RaZnAsF [P4/nmm] by DFT (r2SCAN) → mean on-site interatomic force constant (IFC) for Ra 91 N/m, mean on-site interatomic force constant (IFC) for Zn 64 N/m, mean on-site interatomic force constant (IFC) for As 95 N/m, mean on-site interatomic force constant (IFC) for F 56 N/m
NiO₁₂P₄Zn [No. 15] by r2SCAN+U → mean on-site interatomic force constant (IFC) for Zn 132 N/m, mean on-site interatomic force constant (IFC) for Ni 206 N/m, mean on-site interatomic force constant (IFC) for P 1037 N/m, mean on-site interatomic force constant (IFC) for O 399 N/m
Bi₂Mo₃O₁₂ [No. 14] by DFT (r2SCAN) → mean on-site interatomic force constant (IFC) for Bi 166 N/m, mean on-site interatomic force constant (IFC) for Mo 802 N/m, mean on-site interatomic force constant (IFC) for O 236 N/m
AgBa₂O₈P₂ [No. 12] by DFT (r2SCAN) → mean on-site interatomic force constant (IFC) for Ag 207 N/m, mean on-site interatomic force constant (IFC) for Ba 98 N/m, mean on-site interatomic force constant (IFC) for P 963 N/m, mean on-site interatomic force constant (IFC) for O 307 N/m
NiAs-type IrSn by DFT (r2SCAN) → mean on-site interatomic force constant (IFC) for Ir 167 N/m, mean on-site interatomic force constant (IFC) for Sn 158 N/m
Br₃CsMn [No. 194] by r2SCAN+U+rVV10 → mean on-site interatomic force constant (IFC) for Cs 20 N/m, mean on-site interatomic force constant (IFC) for Mn 77 N/m, mean on-site interatomic force constant (IFC) for Br 52 N/m
AlC₂Mo₂Ti MAX phase by DFT (r2SCAN) → mean on-site interatomic force constant (IFC) for Ti 285 N/m, mean on-site interatomic force constant (IFC) for Mo 262 N/m, mean on-site interatomic force constant (IFC) for Al 111 N/m, mean on-site interatomic force constant (IFC) for C 280 N/m
CuO₁₆S₂Sb₆ [No. 2] by r2SCAN+rVV10 → mean on-site interatomic force constant (IFC) for Cu 203 N/m, mean on-site interatomic force constant (IFC) for Sb 269 N/m, mean on-site interatomic force constant (IFC) for O 273 N/m, mean on-site interatomic force constant (IFC) for S 1155 N/m
CaCu₂O₄ [No. 53] by DFT (r2SCAN) → mean on-site interatomic force constant (IFC) for Ca 112 N/m, mean on-site interatomic force constant (IFC) for Cu 432 N/m, mean on-site interatomic force constant (IFC) for O 226 N/m
CaO₆TeV [No. 163] by DFT (r2SCAN) → mean on-site interatomic force constant (IFC) for Ca 97 N/m, mean on-site interatomic force constant (IFC) for V 389 N/m, mean on-site interatomic force constant (IFC) for Te 714 N/m, mean on-site interatomic force constant (IFC) for O 228 N/m
NaTlAc2Te4 [P2/m] by r2SCAN+rVV10 → mean on-site interatomic force constant (IFC) for Na 13 N/m, mean on-site interatomic force constant (IFC) for Tl 30 N/m, mean on-site interatomic force constant (IFC) for Ac 94 N/m, mean on-site interatomic force constant (IFC) for Te 61 N/m
FMnO [No. 92] by r2SCAN+U → mean on-site interatomic force constant (IFC) for Mn 301 N/m, mean on-site interatomic force constant (IFC) for O 202 N/m, mean on-site interatomic force constant (IFC) for F 118 N/m
BH₄K [No. 137] by DFT (r2SCAN) → mean on-site interatomic force constant (IFC) for K 32 N/m, mean on-site interatomic force constant (IFC) for B 488 N/m, mean on-site interatomic force constant (IFC) for H 138 N/m
LiBrO₄·3H₂O [No. 186] by r2SCAN+rVV10 → mean on-site interatomic force constant (IFC) for Li 60 N/m, mean on-site interatomic force constant (IFC) for H 284 N/m, mean on-site interatomic force constant (IFC) for Br 1023 N/m, mean on-site interatomic force constant (IFC) for O 396 N/m
Pb2Ge(SeO3)4 [P21/c] by DFT (r2SCAN) → mean on-site interatomic force constant (IFC) for Pb 98 N/m, mean on-site interatomic force constant (IFC) for Ge 389 N/m, mean on-site interatomic force constant (IFC) for Se 518 N/m, mean on-site interatomic force constant (IFC) for O 226 N/m
O₇S₂Sr [No. 2] by DFT (r2SCAN) → mean on-site interatomic force constant (IFC) for Sr 118 N/m, mean on-site interatomic force constant (IFC) for S 1273 N/m, mean on-site interatomic force constant (IFC) for O 389 N/m
BaHfSe₃ [No. 2] by r2SCAN+rVV10 → mean on-site interatomic force constant (IFC) for Ba 37 N/m, mean on-site interatomic force constant (IFC) for Hf 157 N/m, mean on-site interatomic force constant (IFC) for Se 99 N/m
AlS₃Y [No. 62] by DFT (r2SCAN) → mean on-site interatomic force constant (IFC) for Y 128 N/m, mean on-site interatomic force constant (IFC) for Al 118 N/m, mean on-site interatomic force constant (IFC) for S 127 N/m
Cs₂F₆KMo [No. 225] by r2SCAN+U → mean on-site interatomic force constant (IFC) for Cs 27 N/m, mean on-site interatomic force constant (IFC) for K 69 N/m, mean on-site interatomic force constant (IFC) for Mo 452 N/m, mean on-site interatomic force constant (IFC) for F 90 N/m
Heusler Ni2MnSn [Fm-3m] by DFT (r2SCAN) → mean on-site interatomic force constant (IFC) for Ni 84 N/m, mean on-site interatomic force constant (IFC) for Mn 118 N/m, mean on-site interatomic force constant (IFC) for Sn 173 N/m
beta-O₇Si₂Y₂ [No. 12] by DFT (r2SCAN) → mean on-site interatomic force constant (IFC) for Y 250 N/m, mean on-site interatomic force constant (IFC) for Si 720 N/m, mean on-site interatomic force constant (IFC) for O 300 N/m
InMoO₄ [No. 14] by r2SCAN+U → mean on-site interatomic force constant (IFC) for In 250 N/m, mean on-site interatomic force constant (IFC) for Mo 499 N/m, mean on-site interatomic force constant (IFC) for O 213 N/m
Mg₂O₆SnV [No. 1] by r2SCAN+U → mean on-site interatomic force constant (IFC) for Mg 175 N/m, mean on-site interatomic force constant (IFC) for Sn 422 N/m, mean on-site interatomic force constant (IFC) for V 369 N/m, mean on-site interatomic force constant (IFC) for O 216 N/m
olivine Co₂O₄Si by r2SCAN+U → mean on-site interatomic force constant (IFC) for Co 173 N/m, mean on-site interatomic force constant (IFC) for Si 704 N/m, mean on-site interatomic force constant (IFC) for O 278 N/m
Al₃B₄EuO₁₂ [No. 5] by DFT (r2SCAN) → mean on-site interatomic force constant (IFC) for Eu 213 N/m, mean on-site interatomic force constant (IFC) for Al 306 N/m, mean on-site interatomic force constant (IFC) for B 631 N/m, mean on-site interatomic force constant (IFC) for O 373 N/m
η-carbide CCo₃Mo₃ by DFT (r2SCAN) → mean on-site interatomic force constant (IFC) for Mo 181 N/m, mean on-site interatomic force constant (IFC) for Co 164 N/m, mean on-site interatomic force constant (IFC) for C 254 N/m
Rb2Te2 [P-62m] by r2SCAN+rVV10 → mean on-site interatomic force constant (IFC) for Rb 27 N/m, mean on-site interatomic force constant (IFC) for Te 60 N/m
CoO₆WZn₂ [No. 146] by r2SCAN+U → mean on-site interatomic force constant (IFC) for Zn 159 N/m, mean on-site interatomic force constant (IFC) for Co 162 N/m, mean on-site interatomic force constant (IFC) for W 604 N/m, mean on-site interatomic force constant (IFC) for O 221 N/m
La₃Ni₂O₆ [No. 139] by r2SCAN+U → mean on-site interatomic force constant (IFC) for La 191 N/m, mean on-site interatomic force constant (IFC) for Ni 176 N/m, mean on-site interatomic force constant (IFC) for O 130 N/m
Ga₂O₄Zn spinel by DFT (r2SCAN) → mean on-site interatomic force constant (IFC) for Zn 174 N/m, mean on-site interatomic force constant (IFC) for Ga 292 N/m, mean on-site interatomic force constant (IFC) for O 235 N/m
Ca₄O₁₉Ru₆ [No. 197] by DFT (r2SCAN) → mean on-site interatomic force constant (IFC) for Ca 81 N/m, mean on-site interatomic force constant (IFC) for Ru 520 N/m, mean on-site interatomic force constant (IFC) for O 203 N/m
SrIr2O6 [P-31m] by DFT (r2SCAN) → mean on-site interatomic force constant (IFC) for Sr 88 N/m, mean on-site interatomic force constant (IFC) for Ir 648 N/m, mean on-site interatomic force constant (IFC) for O 218 N/m